{"compound": "Ca2Bi2SiO4(PO4)2", "space_group": "P1", "method": "r2SCAN+rVV10", "remark": "the crystal is unstable", "reaction energy for O₂ evolution [eV per molecule]": 0.65}
{"compound": "NiGaF₅", "space_group": "Immm", "method": "r2SCAN+U", "calculated band gap [eV]": 4.63}
{"compound": "Fe₅Ga₂Al", "space_group": "I4/mmm", "system": "(112) slab", "method": "r2SCAN", "E_surf [J/m^2]": 1.79}
{"compound": "LaZnO2", "space_group": "P4/nmm", "method": "r2SCAN", "calculated band gap [eV]": 0.00}
{"compound": "TiHg₂", "space_group": "P6/mmm", "system": "(0001) slab", "method": "r2SCAN+D4", "E_surf [J/m^2]": 1.04}
{"compound": "Sm₂Nb₂O₇", "space_group": "Fd3̄m", "method": "r2SCAN", "bulk elastic modulus [GPa]": 191}
{"compound": "MgVBe2", "space_group": "P3m1", "method": "r2SCAN", "maximum on-site magnetic moment [μ_B]": 2.35, "magnetic polarization J [T]": 0.26, "absolute spin polarisation at the Fermi level [%]": 43}
{"compound": "AgSiTe₂", "space_group": "P4/nmm", "method": "r2SCAN+rVV10", "volume per atom [A^3/atom]": 24.2}
{"compound": "Sn₂Sb₃", "space_group": "R3̄m", "method": "r2SCAN+rVV10", "formation energy per atom [eV/atom]": 0.03}
{"compound": "TcNi₂B₂", "space_group": "C2/m", "system": "(201̄) slab, no spin", "method": "r2SCAN", "E_vac − E_F [eV]": 5.18}
{"compound": "V₂O₅", "space_group": "P4/nmm", "method": "r2SCAN+rVV10", "total magnetic moment per atom [Bohr magnetons per atom]": 0.00}
{"compound": "cubic antiperovskite Ca₃BiN", "method": "r2SCAN+rVV10", "bulk elastic modulus [GPa]": 61}
{"compound": "CuNi₂CrO₆", "space_group": "P1̄", "method": "r2SCAN+U", "total magnetic moment per atom [Bohr magnetons per atom]": 0.50}
{"compound": "Ag4PtSe3", "space_group": "P3", "method": "r2SCAN+rVV10", "total magnetic moment per atom [Bohr magnetons per atom]": 0.00}
{"compound": "Ca₄Ga₂SnN₆", "space_group": "C2/m", "method": "r2SCAN", "crystal density [g/cc]": 4.58, "energy of cohesion [eV/atom]": 4.32}
{"compound": "Ca₂MgS₃", "space_group": "P3̄m1", "method": "the RPA on formation and cohesion (on r2SCAN's orbitals)", "compound formation energy from RPA total energies [eV/atom]": -2.19, "RPA cohesive energy [eV/atom]": 4.31}